First-principles data

Task: estimate the DD-RSH-CAM result for interstitial Pd in ZrO2 (space group P42/nmc) (remark: a lower state may be missing; less sure for a partly filled d or f shell; this method missed its lab check).
Answer: (2+/4+) transition level above the valence band 2.56 eV, (2+/4+) transition level below the conduction band 4.11 eV, (+/2+) double donor level above the valence band 3.48 eV, (+/2+) double donor level below the conduction band 3.18 eV, (0/+) donor level above the valence band 3.96 eV and (0/+) donor level below the conduction band 2.71 eV

Q: What does DD-r2SCAN give for the Si_Al–V_N center in aluminum nitride (most stable geometry for each charge state) (remark: its two charges lie on unlike sites or axes; not checked against measurements)?
A: The (0/+) donor level above the valence band is 4.41 eV, the ∂(ε(+1/0) − E_VBM)/∂P is 2 meV/GPa and the pressure coefficient of E_C − ε(+1/0) is 42 meV/GPa.

Q: What does r2SCAN+rVV10 give for N on S's site in free-standing monolayer PdS2 (pentagonal) (remark: such values missed their lab check)?
A: The (0/+) donor level above the valence band is -0.15 eV, the (0/+) donor level below the conduction band is 1.58 eV, the ε(+1/0) − E_vac is -5.90 eV, the (-/0) acceptor level above the valence band is 1.61 eV, the (-/0) acceptor level below the conduction band is -0.17 eV and the ε(0/-1) − E_vac is -4.14 eV.

Q: What does dielectric-dependent range-separated hybrid r2SCAN give for F_Se defect in a free-standing 2H-MoSe2 monolayer (remark: such values missed their lab check)?
A: The (0/+) donor level above the valence band is 1.20 eV, the (0/+) donor level below the conduction band is 1.23 eV, the ε(+1/0) − E_vac is -4.78 eV, the (-/0) acceptor level above the valence band is 2.21 eV, the (-/0) acceptor level below the conduction band is 0.23 eV and the ε(0/-1) − E_vac is -3.78 eV.

Task: estimate the dielectric-dependent range-separated hybrid r2SCAN result for Ga_int inside the layer in free-standing GaS monolayer (remark: the same atoms are lower as another defect; such values missed their lab check).
Answer: (0/+) donor level above the valence band 2.17 eV, (0/+) donor level below the conduction band 2.12 eV, ε(+1/0) − E_vac -5.16 eV, (-/0) acceptor level above the valence band 2.83 eV, (-/0) acceptor level below the conduction band 1.46 eV and ε(0/-1) − E_vac -4.50 eV

Task: estimate the DD-r2SCAN result for Hf_Si in β-silicon nitride (total spin moment of 1 μB in the -1 charge state and 0 μB in the -2 charge state).
Answer: (2-/-) double acceptor level above the valence band 5.72 eV and (2-/-) double acceptor level below the conduction band 1.23 eV

Task: estimate the r2SCAN+rVV10 result for free-standing ML h-BN containing the C_B–H adatom complex (remark: the same atoms are lower as another defect; such values missed their lab check).
Answer: (0/2+) transition level above the valence band -0.99 eV and ε(+2/0) − E_vac -7.03 eV

Q: What does G₀W₀@r2SCAN + r2SCAN relaxation energies give for Ta_Y in rhombohedral yttrium oxyfluoride (space group R-3m) (remark: spin-orbit coupling matters here, and is left out; less sure for a partly filled d or f shell; the host's gap may be too narrow; not converged with the cell's size; not checked against measurements)?
A: The (+/2+) double donor level above the valence band is 5.00 eV.

Q: What does r2SCAN meta-GGA give for Co on Ga's site in wurtzite GaN (space group P63mc) (in its lowest form at each charge) (remark: not checked against measurements)?
A: The (0/+) donor level above the valence band is 0.16 eV, the ∂(ε(+1/0) − E_VBM)/∂P is 0 meV/GPa and the pressure coefficient of E_C − ε(+1/0) is 36 meV/GPa.

Task: estimate the HSE06 hybrid DFT result for Sc_Si in silicon (most stable geometry for each charge state).
Answer: (-/0) acceptor level above the valence band 0.36 eV, ∂(ε(0/-1) − E_VBM)/∂P 16 meV/GPa and pressure coefficient of E_C − ε(0/-1) -34 meV/GPa

Task: estimate the DD-RSH-CAM result for interstitial H in InAl7N8 (space group Cm) (an ordered alloy) (remark: a lower state may be missing; this method missed its lab check).
Answer: (-/+) transition level above the valence band 3.81 eV and (-/+) transition level below the conduction band 1.41 eV

Q: What does G₀W₀@r2SCAN + r2SCAN+rVV10 relaxation energies give for Ba on In's site in zinc-blende InP (space group F-43m) (remark: not converged with the cell's size; not checked against measurements)?
A: The (0/+) donor level above the valence band is 0.54 eV and the (-/0) acceptor level above the valence band is 0.71 eV.

Task: estimate the DD-RSH-CAM + a hydrogenic model with r2SCAN's band mass result for Cu_i in indium arsenide (remark: a lower state may be missing; spin-orbit coupling matters here, and is left out; less sure for a partly filled d or f shell; this method missed its lab check).
Answer: (0/+) donor level above the valence band 0.53 eV and (0/+) donor level below the conduction band 0.00 eV

Q: What does r2SCAN+rVV10 with HSE06 band edges give for Ni_In in indium antimonide (remark: an unsure finite-size correction; spin-orbit coupling matters here, and is left out; less sure for a partly filled d or f shell; this method missed its lab check)?
A: The (-/0) acceptor level above the valence band is 0.09 eV and the (-/0) acceptor level below the conduction band is 0.27 eV.

Q: What does dielectric-dependent range-separated hybrid r2SCAN give for O adsorbed on free-standing monolayer 1T-SnSe2 (remark: the defect holds the carrier little better than the perfect sheet does; the same atoms are lower as another defect; one charge is never the lowest in HSE06 (negative U); such values missed their lab check)?
A: The (0/+) donor level above the valence band is 0.36 eV, the (0/+) donor level below the conduction band is 2.00 eV and the ε(+1/0) − E_vac is -6.68 eV.

Task: estimate the r2SCAN meta-GGA result for B on Si's site next to a vacancy of C in 4H-SiC (space group P63mc) (in its lowest form at each charge) (remark: its two charges lie on unlike sites or axes; not checked against measurements).
Answer: (0/+) donor level above the valence band 1.76 eV, ∂(ε(+1/0) − E_VBM)/∂P 0 meV/GPa and pressure coefficient of E_C − ε(+1/0) 2 meV/GPa